Compound & System & Functional & Remark & Core-level W 4f7/2 binding-energy shift (relative to W bonded to 4 N in gaseous W(NtBu)2(NMe2)2) [eV] & Initial-state part of the W 4f7/2 shift (relative to W bonded to 4 N in gaseous W(NtBu)2(NMe2)2) [eV] & Final-state (screening) part of the W 4f7/2 shift (relative to W bonded to 4 N in gaseous W(NtBu)2(NMe2)2) [eV] \\
\hline
α-cristobalite SiO2(101) with 2.4 OSiMe3 and 2.4 OH per nm² & W atom (in a molecule with no bond to the surface; bonded to 4 N) of intact adsorbed W(NtBu)2(NMe2)2, coverage 0.61 per nm² & r2SCAN ΔSCF on r2SCAN+rVV10 geometries & not checked against measurements; one of several forms of this termination; less sure for a transition metal in a compound & -0.65 & -0.07 & -0.58 \\